First-principles data

r²SCAN+rVV10 run on the (101) surface of non-polar orthorhombic (Pbcn) ZrO2, bare, lowest termination found (remark: not checked against measurements; the Pbcn crystal isn't quite a minimum) finished: surface energy = 1.72 J/m²